Simulation summary

[rev-vdW-DF2] atomic C adsorbed on Al/Cu-terminated η2-CuAl(001) (axes b < c < a): shortest interfacial C–Al bond, adsorbate C to surface Al = 2.04 Å, shortest interfacial C–Cu bond, adsorbate C to surface Cu = 2.12 Å
[rev-vdW-DF2] CH3NC(CH3)NCH2 adsorbate on NiAl(100), Al-terminated: shortest interfacial C–Al bond, adsorbate C to surface Al = 2.05 Å, shortest interfacial N–Al bond, adsorbate N to surface Al = 1.94 Å, longest C–N bond in the adsorbed species = 1.48 Å, internal C-C bond length of the adsorbate = 1.50 Å
[rev-vdW-DF2] CH2CHCH/RhAl(110) adsorption system (Al/Rh-terminated, 5.9 AlCl/nm² preadsorbed), lateral cell area: 1.01 nm² (remark: an adsorbed state may be short-lived): shortest interfacial C–Al bond, adsorbate C to surface Al = 1.98 Å, shortest interfacial C–Rh bond, adsorbate C to surface Rh = 2.14 Å, longest C–H bond in the adsorbed species = 1.10 Å, longest C-C bond length in the adsorbate = 1.44 Å